{"formula": "high carnegieite (NaAlSiO4)", "xc": "r²SCAN", "per-atom electron population of the occupied Al(3p) states": 0.7, "occupied Al 3p band center relative to the valence band maximum [eV]": -3.28, "per-atom electron population of the occupied Si(3p) states": 0.9, "occupied Si 3p band center relative to the valence band maximum [eV]": -3.77, "per-atom electron population of the occupied O(2p) states": 5.2, "occupied O 2p band center relative to the valence band maximum [eV]": -2.15}
{"formula": "EuGe2O5", "sg": "C2/c", "xc": "r²SCAN", "per-atom electron population of the occupied Ge(4p) states": 1.0, "germanium 4p band centre (filled states only, Fermi level at zero) [eV]": -8.35, "per-atom electron population of the occupied O(2p) states": 4.8, "oxygen 2p band centre (filled states only, Fermi level at zero) [eV]": -6.34}